| compound | case | method | remark | result |
|---|---|---|---|---|
| W at the Ru/TiN coincidence phase boundary, (0001) plane of Ru against the Ti-terminated (111) plane of TiN | 1 solute per 1.01 nm², 16:13 surface unit cell match, twist angle 13.9°, TiN strain 0.3% and 0.3% | r2SCAN meta-GGA | not checked against measurements; an idealized interface, with no sites tried inside the TiN; the conductor would break within itself first | free-surface segregation energy from a substitutional site in bulk Ru (negative if bound) (solute on the Ru fracture surface) -0.43 eV |
| hcp-Ru STGB (10-13)[1-210] with Ta solute | area per solute atom of 0.67 nm² | r2SCAN meta-GGA | not checked against measurements; the host has moments that may be an artifact | free-surface segregation energy from a substitutional site in bulk Ru (negative if bound) (solute left where the cleavage finds it) -0.20 eV |
| Cu at the coincidence interface of Ru(0001) with N-terminated WC-type TaN(0001) | one solute atom per 1.01 nm², matched at 16:13 surface cells, rotated by 13.9°, TaN strained by 2.2% and 2.2% | r2SCAN meta-GGA | not checked against measurements; an idealized interface, with no sites tried inside the TaN; the fracture surfaces are metastable | free-surface segregation energy from a substitutional site in bulk Ru (negative if bound) (solute on the Ru fracture surface) -0.85 eV |
| Al-doped Ru(0001)/bcc Ta(110) coincidence interface | A = 0.76 nm² per solute, coincidence lattice of 6:5 surface meshes, azimuthal rotation 19.5°, Ta strained by 0.2% and -1.8% | r2SCAN meta-GGA | not checked against measurements; an idealized interface, with no sites tried inside the Ta; the conductor would break within itself first | free-surface segregation energy from a substitutional site in bulk Ru (negative if bound) (solute on the Ru fracture surface) -1.05 eV |
| S at the coincidence-site-lattice interface Ru(0001)/β-Si₃N₄(0001) | 1 solute per 1.58 nm², 25:3 surface unit cell match, twist angle 30°, Si₃N₄ strain 2.6% and 2.6% | r2SCAN meta-GGA | not checked against measurements; an idealized interface, with no sites tried inside the Si3N4 | free-surface segregation energy from a substitutional site in bulk Ru (negative if bound) (solute on the Ru fracture surface) -4.76 eV |